Relaxed structures from a DFT study of B on As's site in InAl3As4 (P-43m)

They can include metastable forms and reference structures, such as a clean host or a free molecule. Learned potentials proposed many of the starting structures, and made any amorphous part.

A periodic cell (Al18As23BIn6, charge -2), relaxed in r2SCAN:
48
Lattice="-5.7807 -5.7807 5.7807 -5.7807 5.7807 5.7807 -5.7807 0 -11.5614" pbc="T T T"
Al -8.638 -0.035 -8.641
As -7.236 1.538 -7.339
As -10.009 -1.561 -7.243
As -10.096 4.317 -7.242
In -11.553 -0.043 -5.785
In -5.806 -0.033 -5.82
Al -8.648 2.894 -5.814
In -11.323 -5.564 -5.557
Al -8.876 -3.098 -5.551
B -10.041 -4.262 -4.265
As -7.315 -1.53 -4.307
As -10.061 1.51 -4.285
As -13.011 4.321 -4.323
As -13.013 -1.557 -4.239
Al -11.327 -3.101 -3.098
Al -5.813 -2.878 -2.891
Al -14.42 -0.035 -2.872
Al -8.673 -0.018 -2.899
Al -2.878 0.027 -2.878
Al -11.594 2.891 -2.872
As -10.025 4.315 -1.574
As -7.324 -4.298 -1.546
As -10.074 -1.536 -1.543
As -4.273 -1.505 -1.508
As -13.124 1.537 -1.461
As -7.288 1.51 -1.511
Al -8.671 -2.885 -0.029
In -11.592 -0.034 -0.044
In -5.776 0.011 0.005
Al -8.699 2.914 -0.03
As -10.073 -4.281 1.486
As -13.127 -1.456 1.524
As -7.286 -1.509 1.508
As -10.085 1.506 1.479
As -4.256 1.502 1.522
As -7.293 4.28 1.496
Al -14.666 0.224 2.676
Al -11.589 -2.864 2.855
Al -5.775 -2.893 2.925
Al -8.682 0.014 2.879
Al -5.767 2.911 2.905
As -7.233 -4.324 4.326
As -10.06 -1.511 4.272
As -7.279 1.501 4.279
Al -8.631 -2.889 5.779
In -11.576 0.023 5.756
Al -8.648 2.909 5.798
As -10.044 1.496 7.289

A periodic cell (Al18As23BIn6), relaxed in r2SCAN with forces of up to 0.20 eV/Å left:
48
Lattice="-5.7807 -5.7807 5.7807 -5.7807 5.7807 5.7807 -5.7807 0 -11.5614" pbc="T T T"
As -7.243 -1.455 -9.989
Al -8.669 0.002 -8.592
As -7.255 1.528 -7.29
As -10.037 -1.54 -7.239
In -11.554 -0.012 -5.775
In -5.777 -0.029 -5.787
Al -8.624 2.893 -5.756
In -11.474 -5.644 -5.63
Al -8.818 -3.065 -5.638
As -13.038 -1.522 -4.253
As -7.315 -1.538 -4.293
As -10.051 1.513 -4.273
B -9.928 -4.179 -4.167
Al -11.466 -3.099 -3.095
Al -5.785 -2.884 -2.9
Al -14.4 0.012 -2.887
Al -8.662 -0.013 -2.907
Al -2.868 0.019 -2.856
Al -11.538 2.887 -2.84
As -10.056 -1.572 -1.587
As -7.32 -4.27 -1.547
As -4.271 -1.496 -1.493
As -13.083 1.527 -1.478
As -7.28 1.501 -1.495
As -10.017 4.311 -1.531
As -15.789 -1.428 -1.426
Al -8.673 -2.891 -0.018
In -11.572 -0.053 -0.046
In -5.759 0.031 0.032
Al -8.664 2.915 -0.008
As -10.059 -4.266 1.518
As -13.078 -1.472 1.53
As -7.289 -1.493 1.502
As -10.063 1.501 1.465
As -7.276 4.305 1.52
As -4.255 1.537 1.56
Al -14.608 0.126 2.719
Al -11.573 -2.873 2.895
Al -5.762 -2.856 2.897
Al -8.674 0.026 2.886
Al -5.78 2.947 2.944
As -7.245 -4.226 4.333
As -10.055 -1.489 4.275
As -7.277 1.524 4.294
Al -8.675 -2.844 5.806
In -11.57 0.025 5.757
Al -8.635 2.932 5.8
As -10.047 1.519 7.287

A periodic cell (Al18As23BIn6, atomic moments summing to 1 μB), relaxed in r2SCAN with forces of up to 0.24 eV/Å left:
48
Lattice="-5.7807 -5.7807 5.7807 -5.7807 5.7807 5.7807 -5.7807 0 -11.5614" pbc="T T T"
As -7.247 -1.453 -10.054
Al -8.672 -0.035 -8.619
As -7.277 1.506 -7.29
As -10.035 -1.588 -7.223
In -5.807 -0.043 -5.794
Al -8.66 2.897 -5.786
In -11.425 -5.58 -5.607
Al -8.76 -3.124 -5.635
As -13.038 -1.556 -4.264
As -7.323 -1.557 -4.285
As -10.061 1.501 -4.292
B -10.028 -4.207 -4.24
Al -11.46 -3.108 -3.041
Al -14.423 -0.024 -2.897
Al -8.678 -0.02 -2.908
Al -2.879 0.003 -2.872
Al -11.556 2.898 -2.89
As -10.06 -1.573 -1.573
As -10.039 4.346 -1.581
As -7.315 -4.252 -1.546
As -4.276 -1.5 -1.503
As -13.069 1.508 -1.507
As -7.288 1.499 -1.517
As -15.841 -1.435 -1.442
In -11.56 -0.05 -0.063
Al -8.681 -2.888 -0.01
In -5.772 0.019 0.019
Al -8.677 2.918 -0.045
As -10.069 -4.286 1.507
As -13.096 -1.462 1.496
As -7.288 -1.504 1.507
As -10.065 1.504 1.455
As -7.294 4.289 1.494
As -4.27 1.516 1.557
Al -14.556 0.176 2.709
Al -11.588 -2.875 2.873
Al -5.771 -2.89 2.895
Al -8.679 0.018 2.876
Al -11.555 2.897 2.877
Al -5.789 2.933 2.926
As -7.262 -4.268 4.311
As -10.062 -1.506 4.261
As -7.28 1.504 4.283
In -11.574 0.007 5.749
Al -8.681 -2.881 5.79
In -5.78 -0.036 5.778
Al -8.641 2.92 5.78
As -10.039 1.51 7.271

A periodic cell (Al18As23BIn6, charge +2), relaxed in r2SCAN with forces of up to 0.16 eV/Å left:
48
Lattice="-5.7807 -5.7807 5.7807 -5.7807 5.7807 5.7807 -5.7807 0 -11.5614" pbc="T T T"
As -7.265 -1.457 -10.029
As -7.315 1.499 -7.268
Al -8.747 -2.968 -5.83
In -5.795 0.004 -5.755
Al -8.709 2.874 -5.773
In -11.551 -5.698 -5.741
B -10.369 -3.718 -4.579
As -7.343 -1.556 -4.313
As -10.072 1.485 -4.284
Al -11.657 -2.961 -2.99
Al -8.681 -0.022 -2.92
Al -2.878 -0.026 -2.869
Al -11.559 2.874 -2.916
Al -5.767 2.854 -2.887
As -10.081 -1.568 -1.591
As -7.291 -4.244 -1.525
As -4.297 -1.506 -1.512
As -15.826 -1.441 -1.459
As -13.068 1.503 -1.53
As -7.294 1.49 -1.517
As -10.097 4.25 -1.473
In -11.545 -0.003 -0.054
Al -8.707 -2.886 -0.013
In -5.782 0.018 0.006
Al -8.65 2.861 0.019
As -13.02 -1.545 1.446
As -10.039 -4.286 1.512
As -7.314 -1.502 1.473
As -10.06 1.483 1.483
As -4.285 1.532 1.524
As -7.279 4.3 1.496
Al -11.553 2.897 2.841
Al -5.8 -2.855 2.855
Al -8.669 0.003 2.884
Al -2.905 0.016 2.9
Al -5.809 2.92 2.909
Al -14.135 -0.324 3.183
As -10.075 -1.499 4.25
As -7.285 -4.201 4.295
As -4.312 -1.502 4.254
As -7.298 1.525 4.269
Al -8.721 -2.852 5.783
In -11.526 0.013 5.791
In -5.803 0.012 5.76
Al -8.655 2.924 5.758
As -7.333 -1.472 7.256
As -10.046 1.555 7.283
Al -8.687 0.028 8.664

A periodic cell (Al18As23BIn6, charge +2, atomic moments summing to 1 μB), relaxed in r2SCAN with forces of up to 0.19 eV/Å left:
48
Lattice="-5.7807 -5.7807 5.7807 -5.7807 5.7807 5.7807 -5.7807 0 -11.5614" pbc="T T T"
As -7.417 1.477 -7.202
Al -8.36 -2.582 -6.155
Al -8.73 2.951 -5.775
In -5.834 0.088 -5.689
In -11.467 -5.723 -5.468
As -7.307 -1.548 -4.258
As -10.073 1.523 -4.296
As -12.968 -1.654 -4.202
B -10.478 -5.195 -3.267
Al -11.633 2.902 -3.015
Al -14.415 -0.069 -2.91
Al -8.711 0.014 -2.921
Al -11.501 -3.214 -2.808
Al -2.822 0.02 -2.836
As -10.261 4.605 -1.808
As -10.012 -1.613 -1.592
As -12.999 1.456 -1.556
As -7.299 1.544 -1.577
As -7.165 -4.233 -1.5
As -4.29 -1.453 -1.529
As -15.871 -1.403 -1.432
In -11.461 -0.049 -0.074
Al -8.621 3.008 -0.108
Al -8.613 -2.881 -0.021
In -5.802 0.048 0.005
As -12.992 -1.51 1.442
As -10.008 1.56 1.376
As -9.975 -4.262 1.512
As -7.247 -1.519 1.501
As -1.639 -1.505 1.503
As -4.308 1.587 1.499
As -7.287 4.326 1.48
Al -8.626 0.037 2.832
Al -14.168 0.096 2.803
Al -11.478 2.893 2.844
Al -5.767 -2.958 2.881
Al -11.498 -2.881 2.874
Al -2.976 0.041 2.874
Al -5.807 2.941 2.925
As -9.992 -1.49 4.231
As -4.357 -1.475 4.256
As -7.289 1.512 4.28
As -7.178 -4.306 4.39
Al -8.718 2.897 5.721
Al -8.631 -2.875 5.773
In -11.476 -0.034 5.778
In -5.845 -0.012 5.84
As -9.999 1.478 7.284

A periodic cell (Al18As23BIn6, charge -1, atomic moments summing to 0.5 μB), relaxed in r2SCAN with forces of up to 0.11 eV/Å left:
48
Lattice="-5.7807 -5.7807 5.7807 -5.7807 5.7807 5.7807 -5.7807 0 -11.5614" pbc="T T T"
As -7.252 -1.458 -10.039
Al -8.672 -0.016 -8.617
As -7.261 1.524 -7.312
As -10.039 -1.551 -7.244
In -5.799 -0.034 -5.8
Al -8.647 2.894 -5.784
In -11.417 -5.575 -5.564
Al -8.845 -3.084 -5.609
As -13.048 -1.539 -4.253
As -7.323 -1.541 -4.299
As -10.065 1.506 -4.283
B -9.988 -4.237 -4.23
Al -11.432 -3.114 -3.11
Al -5.801 -2.888 -2.902
Al -14.425 -0.008 -2.878
Al -8.673 -0.018 -2.907
Al -2.879 0.017 -2.863
Al -11.569 2.891 -2.86
As -10.071 -1.572 -1.586
As -10.029 4.312 -1.551
As -7.323 -4.284 -1.549
As -4.282 -1.501 -1.5
As -13.101 1.525 -1.479
As -7.288 1.501 -1.508
As -15.844 -1.433 -1.428
In -11.581 -0.054 -0.06
Al -8.677 -2.891 -0.03
In -5.775 0.022 0.023
Al -8.683 2.912 -0.024
As -10.064 -4.276 1.502
As -13.1 -1.472 1.518
As -7.296 -1.504 1.502
As -10.074 1.497 1.465
As -7.292 4.292 1.507
As -4.275 1.529 1.551
Al -14.626 0.167 2.699
Al -11.584 -2.875 2.872
Al -5.78 -2.879 2.909
Al -8.684 0.018 2.881
Al -5.788 2.941 2.938
As -7.255 -4.272 4.33
As -10.067 -1.501 4.269
As -7.289 1.512 4.289
Al -8.673 -2.869 5.791
In -11.581 0.023 5.756
In -5.786 -0.029 5.781
Al -8.65 2.924 5.797
As -10.053 1.509 7.285

A periodic cell (Al18As23BIn6, charge +2), relaxed in r2SCAN with forces of up to 0.20 eV/Å left:
48
Lattice="-5.7807 -5.7807 5.7807 -5.7807 5.7807 5.7807 -5.7807 0 -11.5614" pbc="T T T"
As -7.279 -1.491 -10.034
As -7.319 1.471 -7.273
Al -8.721 -2.969 -5.828
In -5.793 -0.012 -5.761
Al -8.705 2.85 -5.78
B -10.316 -3.716 -4.527
As -7.329 -1.561 -4.298
As -10.069 1.468 -4.288
Al -11.66 -2.959 -2.969
Al -8.673 -0.025 -2.917
Al -2.882 -0.036 -2.874
Al -11.567 2.849 -2.922
Al -5.761 2.84 -2.885
As -10.059 -1.577 -1.582
As -7.286 -4.272 -1.528
As -15.819 -1.469 -1.469
As -4.29 -1.524 -1.518
As -13.069 1.476 -1.533
As -7.284 1.478 -1.512
As -10.107 4.224 -1.479
In -11.543 -0.023 -0.057
Al -8.696 -2.91 -0.009
In -5.781 -0.009 0.006
Al -8.65 2.844 0.016
As -13.022 -1.569 1.441
As -10.042 -4.305 1.508
As -7.305 -1.528 1.479
As -10.058 1.463 1.485
As -4.287 1.509 1.522
As -7.289 4.278 1.498
Al -11.549 2.879 2.845
Al -5.793 -2.879 2.863
Al -8.665 -0.019 2.88
Al -2.91 -0.011 2.895
Al -5.813 2.896 2.904
Al -14.135 -0.347 3.179
As -7.283 -4.229 4.292
As -10.067 -1.519 4.251
As -4.313 -1.519 4.265
As -7.299 1.501 4.267
In -5.794 -5.75 5.791
Al -8.718 -2.883 5.777
In -11.528 -0.021 5.791
In -5.804 -0.004 5.762
Al -8.665 2.893 5.751
As -7.335 -1.503 7.246
As -10.051 1.53 7.281
Al -8.685 0.002 8.656

A periodic cell (Al18As23BIn6, charge +2), relaxed in r2SCAN with forces of up to 0.36 eV/Å left:
48
Lattice="-5.7807 -5.7807 5.7807 -5.7807 5.7807 5.7807 -5.7807 0 -11.5614" pbc="T T T"
As -6.52 -0.754 -9.536
Al -8.625 0.214 -8.622
As -7.336 1.594 -7.098
Al -8.348 -2.567 -6.177
In -11.521 -0.011 -5.753
In -5.782 -0.008 -5.731
Al -8.653 2.974 -5.65
As -13.009 -1.571 -4.315
As -7.357 -1.544 -4.258
As -10.039 1.52 -4.265
B -10.865 -5.074 -3.548
Al -11.602 -3.118 -2.96
Al -2.897 0.008 -2.964
Al -8.723 -0.01 -2.862
Al -5.823 2.918 -2.887
Al -11.35 2.931 -2.797
As -7.393 -4.296 -1.569
As -10.125 -1.587 -1.601
As -4.325 -1.485 -1.599
As -12.995 1.508 -1.624
As -15.709 -1.49 -1.543
As -7.286 1.483 -1.51
As -9.955 4.208 -1.279
Al -8.712 -2.888 -0.059
In -11.558 -0.058 -0.032
In -5.778 0 -0.012
Al -8.595 2.805 0.111
As -7.304 -1.505 1.437
As -10.079 -4.236 1.509
As -10.068 1.441 1.509
As -4.257 1.531 1.46
As -7.243 4.28 1.531
As -13.109 -1.404 1.576
Al -5.774 -2.849 2.77
Al -11.62 2.805 2.844
Al -14.698 -0.016 2.884
Al -8.678 -0.048 2.857
Al -5.723 2.926 2.864
As -4.273 -1.432 4.142
As -7.323 -4.171 4.178
As -7.2 1.458 4.214
As -10.072 -1.496 4.259
Al -8.964 2.572 5.388
In -11.643 -0.008 5.692
Al -8.692 -2.836 5.756
As -10.049 1.489 7.232
Al -8.59 -0.009 8.558
In -11.645 -0.038 11.207

A periodic cell (Al18As23BIn6, charge +1, atomic moments summing to 0.5 μB), relaxed in r2SCAN with forces of up to 0.11 eV/Å left:
48
Lattice="-5.7807 -5.7807 5.7807 -5.7807 5.7807 5.7807 -5.7807 0 -11.5614" pbc="T T T"
As -7.258 -1.454 -10.057
As -7.294 1.51 -7.303
Al -8.767 -2.977 -5.761
In -5.82 0.014 -5.763
Al -8.702 2.873 -5.807
In -11.475 -5.629 -5.665
B -10.34 -3.829 -4.561
As -7.329 -1.54 -4.305
As -10.066 1.495 -4.288
Al -11.584 -2.972 -3.018
Al -5.771 -2.868 -2.939
Al -8.683 -0.022 -2.91
Al -2.874 -0.011 -2.867
Al -11.586 2.868 -2.921
Al -5.771 2.864 -2.888
As -10.082 -1.559 -1.574
As -7.308 -4.231 -1.538
As -4.289 -1.5 -1.51
As -15.853 -1.441 -1.458
As -13.098 1.517 -1.518
As -7.295 1.494 -1.518
As -10.114 4.253 -1.488
In -11.549 0.006 -0.077
Al -8.715 -2.874 -0.002
In -5.778 0.02 0.01
Al -8.659 2.874 0.006
As -13.027 -1.542 1.436
As -10.045 -4.292 1.51
As -7.306 -1.499 1.485
As -10.067 1.489 1.482
As -4.285 1.529 1.535
As -7.288 4.296 1.492
Al -5.801 -2.872 2.872
Al -8.675 0.007 2.882
Al -2.898 -0.002 2.899
Al -5.798 2.929 2.913
Al -14.195 -0.282 3.124
As -7.277 -4.241 4.3
As -10.07 -1.499 4.257
As -4.304 -1.51 4.268
As -7.301 1.523 4.267
Al -8.706 -2.871 5.78
In -11.549 0.014 5.773
In -5.804 0.004 5.762
Al -8.653 2.927 5.767
As -7.323 -1.487 7.262
As -10.053 1.542 7.273
Al -8.691 0.007 8.664

A periodic cell (Al18As23BIn6, charge +1, atomic moments summing to 1.6 μB), relaxed in r2SCAN with forces of up to 0.21 eV/Å left:
48
Lattice="-5.7807 -5.7807 5.7807 -5.7807 5.7807 5.7807 -5.7807 0 -11.5614" pbc="T T T"
As -7.268 -1.453 -10.057
Al -8.688 -0.011 -8.641
As -7.279 1.518 -7.311
As -10.066 -1.557 -7.248
In -5.812 -0.031 -5.809
Al -8.68 2.904 -5.792
Al -8.796 -3.035 -5.664
In -11.429 -5.572 -5.609
As -13.057 -1.533 -4.277
As -7.336 -1.544 -4.277
As -10.073 1.508 -4.29
B -10.019 -4.236 -4.228
Al -11.477 -3.039 -3.049
Al -8.681 0.002 -2.902
Al -2.889 0.002 -2.883
Al -11.565 2.906 -2.893
As -7.322 -4.258 -1.55
As -10.053 -1.564 -1.575
As -10.052 4.333 -1.57
As -4.286 -1.493 -1.516
As -15.859 -1.437 -1.461
As -13.105 1.527 -1.494
As -7.295 1.518 -1.519
In -11.589 -0.044 -0.069
Al -8.684 -2.897 -0.013
In -5.791 0.013 0.004
Al -8.675 2.926 -0.041
As -10.064 1.507 1.446
As -10.08 -4.282 1.503
As -13.103 -1.47 1.492
As -7.301 -1.505 1.494
As -4.292 1.531 1.54
As -7.301 4.302 1.487
Al -14.558 0.148 2.73
Al -11.589 -2.877 2.872
Al -5.792 -2.886 2.881
Al -8.689 0.003 2.863
Al -11.568 2.883 2.87
Al -5.817 2.937 2.91
As -7.273 -4.267 4.304
As -10.071 -1.501 4.254
As -7.308 1.512 4.262
In -11.574 0.007 5.749
Al -8.692 -2.88 5.782
In -5.801 -0.008 5.767
Al -8.658 2.92 5.764
As -10.053 1.525 7.265
Al -8.667 -0.002 8.659

A periodic cell (Al36As47BIn12, charge -2), relaxed in r2SCAN:
96
Lattice="5.7807 11.5614 5.7807 5.7807 5.7807 -11.5614 -5.7807 11.5614 -5.7807" pbc="T T T"
Al -0.009 14.487 -14.455
As 1.525 15.883 -13.12
Al 2.936 8.663 -11.566
In 0.002 11.564 -11.562
Al 2.861 14.473 -11.596
In -0.015 17.338 -11.607
Al 2.895 20.236 -11.591
As 1.512 13.066 -10.051
As -1.5 15.835 -10.06
As 4.274 15.831 -10.072
As 1.506 18.843 -10.071
As 4.278 21.614 -10.063
As 4.325 10.002 -10.03
Al 6.011 8.464 -8.87
Al 2.93 5.762 -8.67
Al 2.912 11.518 -8.695
Al 5.783 14.444 -8.681
Al 2.88 17.328 -8.683
Al -0.003 20.218 -8.682
Al 5.788 20.232 -8.673
Al 2.895 23.116 -8.67
Al -2.89 11.542 -8.632
Al -0.029 14.424 -8.649
As 4.31 7.318 -7.346
As 7.27 10.022 -7.319
As 1.501 10.053 -7.282
As -1.566 13.098 -7.252
As 4.265 13.062 -7.301
As 1.491 15.835 -7.283
As 7.287 15.828 -7.285
As 4.265 18.846 -7.298
As 1.498 21.612 -7.286
As 7.292 21.608 -7.279
As 4.27 24.634 -7.291
In 0 5.785 -5.78
Al 2.912 8.643 -5.809
Al -2.893 8.706 -5.788
In 5.801 11.544 -5.815
In -0.045 11.557 -5.796
Al 2.879 14.437 -5.783
Al 8.704 14.474 -5.764
In -0.034 17.325 -5.761
In 5.79 17.349 -5.782
Al 2.887 20.224 -5.775
Al 2.883 26.002 -5.767
Al -3.09 14.245 -5.551
In -5.544 11.801 -5.545
As 1.51 7.286 -4.268
As -1.557 10.102 -4.256
As 4.279 10.054 -4.291
B -4.251 13.093 -4.251
As 1.491 13.061 -4.274
As 7.296 13.065 -4.282
As -1.539 15.804 -4.293
As 4.275 15.832 -4.283
As 10.106 15.885 -4.322
As 1.498 18.846 -4.265
As 7.308 18.839 -4.277
As 4.275 21.612 -4.276
Al -3.099 11.783 -3.098
Al 2.866 5.738 -2.869
Al -0.035 8.692 -2.918
Al 2.88 11.547 -2.901
Al 5.786 14.444 -2.894
Al -0.031 14.456 -2.886
Al -2.883 17.308 -2.882
Al 2.89 17.335 -2.885
Al 5.794 20.221 -2.898
Al 0.015 20.256 -2.857
Al -0.005 2.883 -2.845
As 1.532 4.221 -1.456
As -1.514 7.289 -1.513
As 4.26 7.281 -1.516
As 1.491 10.049 -1.507
As -1.548 13.056 -1.549
As 4.264 13.065 -1.515
As 1.499 15.833 -1.503
As 7.286 15.832 -1.505
As -1.514 18.853 -1.514
As 4.27 18.854 -1.511
As 1.46 21.665 -1.455
In -0.014 5.744 -0.013
Al 2.88 8.662 0.003
In -0.031 11.587 -0.032
In 5.78 11.568 0.009
Al 2.888 14.451 0.007
In 0.002 17.359 0.003
As 1.505 7.267 1.505
As 4.276 10.048 1.506
As 1.509 13.054 1.51
As 7.285 13.059 1.527
As 4.283 15.827 1.509
As 1.508 18.861 1.509
Al 2.914 11.563 2.915
Al 2.885 17.338 2.885
As 4.314 13.016 4.315

A periodic cell (Al36As47BIn12, atomic moments summing to 1.1 μB), relaxed in r2SCAN:
96
Lattice="5.7807 11.5614 5.7807 5.7807 5.7807 -11.5614 -5.7807 11.5614 -5.7807" pbc="T T T"
In 0.162 17.6 -17.169
Al 0.023 14.476 -14.442
As 1.537 15.87 -13.094
As 4.276 24.622 -13.064
Al 2.896 8.682 -11.56
In -0.006 11.572 -11.555
Al 2.883 14.466 -11.573
In 0.003 17.329 -11.581
Al 2.899 20.218 -11.581
In 5.789 23.127 -11.552
As 4.281 15.825 -10.052
As 1.513 18.828 -10.061
As 4.275 21.608 -10.062
As 4.317 10.003 -10.041
As 1.513 13.059 -10.04
As -1.5 15.82 -10.049
As 7.297 18.835 -10.041
Al 5.92 8.471 -8.862
Al 2.908 5.769 -8.666
Al 2.913 11.53 -8.678
Al 5.794 14.44 -8.673
Al 2.886 17.324 -8.665
Al 0.016 20.209 -8.672
Al 5.781 20.227 -8.67
Al 2.898 23.113 -8.672
Al -2.884 11.551 -8.65
Al -0.011 14.438 -8.641
Al 8.693 17.339 -8.647
As 4.31 7.281 -7.323
As 1.515 10.038 -7.283
As 7.275 9.98 -7.345
As 4.283 13.055 -7.291
As 1.5 15.823 -7.26
As 7.291 15.835 -7.278
As 4.267 18.841 -7.287
As 10.083 18.849 -7.256
As 1.503 21.61 -7.283
As 7.278 21.619 -7.281
As 4.277 24.635 -7.296
As -1.54 13.063 -7.25
In 0.007 5.788 -5.783
Al -2.882 8.696 -5.755
Al 2.92 8.653 -5.795
In -0.013 11.549 -5.779
In 5.807 11.534 -5.818
Al 2.892 14.431 -5.765
Al 8.71 14.48 -5.78
In -0.03 17.319 -5.752
In 5.783 17.347 -5.775
Al 2.878 20.217 -5.774
Al 2.891 26.003 -5.777
Al -3.066 14.257 -5.638
As 1.522 7.277 -4.266
As 4.303 10.039 -4.285
As 1.505 13.048 -4.268
As 7.312 13.061 -4.294
As -1.555 15.766 -4.283
As 4.279 15.831 -4.275
As 10.126 15.892 -4.29
As 7.297 18.841 -4.271
As 4.269 21.605 -4.274
As -1.528 10.089 -4.246
B -4.206 13.069 -4.208
As 1.488 18.845 -4.241
Al -3.023 11.741 -3.033
Al 0.005 2.9 -2.878
Al -2.889 5.774 -2.888
Al 2.889 5.75 -2.867
Al -0.01 8.682 -2.897
Al 2.9 11.542 -2.896
Al -0.013 14.438 -2.879
Al 5.784 14.435 -2.899
Al -2.884 17.307 -2.884
Al 2.892 17.334 -2.875
Al 5.785 20.223 -2.89
Al -0.002 20.265 -2.844
As 1.527 4.222 -1.461
As -1.505 7.284 -1.504
As 4.273 7.275 -1.495
As 1.514 10.042 -1.503
As -1.516 13.043 -1.518
As 4.275 13.059 -1.51
As 1.502 15.826 -1.5
As 7.286 15.823 -1.512
As 4.268 18.858 -1.499
As 1.489 21.678 -1.428
In -0.005 5.757 -0.006
Al 2.89 8.659 0.015
In -0.001 11.558 -0.005
In 5.788 11.566 0.006
Al 2.892 14.443 0.007
As 1.512 7.26 1.511
As 4.282 10.055 1.512
As 7.293 13.062 1.518
As 4.283 15.835 1.501
As 1.513 18.848 1.514

A periodic cell (Al36As47BIn12, charge -1, atomic moments summing to 0.5 μB), relaxed in r2SCAN with forces of up to 0.12 eV/Å left:
96
Lattice="5.7807 11.5614 5.7807 5.7807 5.7807 -11.5614 -5.7807 11.5614 -5.7807" pbc="T T T"
In 0.138 17.587 -17.128
Al 0.007 14.473 -14.436
As 1.535 15.872 -13.107
As 4.267 24.629 -13.072
Al 2.9 8.682 -11.564
In -0.005 11.574 -11.555
Al 2.877 14.466 -11.584
In -0.007 17.33 -11.599
Al 2.891 20.222 -11.592
Al -2.895 14.443 -11.549
As -1.499 15.835 -10.059
As 4.283 15.831 -10.066
As 1.507 18.837 -10.068
As 4.278 21.61 -10.072
As 4.316 10.007 -10.047
As 1.516 13.066 -10.046
As 7.29 24.637 -10.047
Al 5.911 8.43 -8.888
Al 2.898 5.759 -8.656
Al 0.007 8.664 -8.672
Al 2.912 11.523 -8.689
Al -0.014 14.44 -8.651
Al 5.788 14.443 -8.677
Al 2.888 17.329 -8.68
Al 0.005 20.219 -8.68
Al 5.78 20.229 -8.675
Al 2.896 23.11 -8.676
Al -2.88 11.56 -8.641
Al 8.691 17.342 -8.647
As 7.27 9.972 -7.367
As 4.292 7.294 -7.333
As 1.506 10.051 -7.283
As -1.539 13.091 -7.262
As 4.272 13.058 -7.3
As 1.5 15.842 -7.276
As 7.291 15.834 -7.283
As 4.262 18.849 -7.292
As 10.081 18.842 -7.253
As 1.501 21.615 -7.285
As 7.274 21.621 -7.283
As 4.265 24.633 -7.294
In -0.003 5.787 -5.778
Al 2.909 8.65 -5.802
Al -2.883 8.698 -5.764
In 5.803 11.521 -5.839
In -0.03 11.555 -5.792
Al 2.886 14.439 -5.781
Al 8.703 14.475 -5.773
In -0.027 17.333 -5.755
In 5.786 17.352 -5.781
Al 2.884 20.229 -5.772
Al -3.053 14.254 -5.609
As 1.515 7.281 -4.268
As 4.289 10.05 -4.295
As -1.536 10.092 -4.252
As 1.502 13.057 -4.275
As 7.299 13.054 -4.297
As -1.535 15.795 -4.293
As 4.276 15.836 -4.283
As 10.107 15.884 -4.287
As 7.299 18.842 -4.272
As 4.273 21.615 -4.27
B -4.19 13.1 -4.232
As 1.497 18.863 -4.243
Al -3.053 11.738 -3.063
Al 0.004 2.9 -2.862
Al 2.877 5.743 -2.868
Al -0.018 8.685 -2.904
Al 2.889 11.543 -2.901
Al -0.018 14.45 -2.889
Al 5.78 14.435 -2.903
Al -2.885 17.304 -2.895
Al 2.89 17.335 -2.882
Al 0.003 20.275 -2.838
As 1.535 4.227 -1.461
As -1.508 7.286 -1.509
As 4.271 7.282 -1.514
As 1.504 10.048 -1.502
As -1.533 13.058 -1.542
As 4.268 13.06 -1.517
As 1.503 15.831 -1.499
As 7.273 15.819 -1.504
As 4.265 18.858 -1.506
As 1.486 21.699 -1.417
In -0.002 5.752 -0.014
Al 2.892 8.661 0.006
In -0.018 11.578 -0.026
In 5.785 11.571 0.007
Al 2.892 14.445 0.004
In 0.007 17.355 0.004
As 1.511 7.272 1.508
As 4.279 10.058 1.512
As 1.514 13.057 1.514
As 7.287 13.063 1.526
As 4.279 15.833 1.506
Al 2.888 17.337 2.89
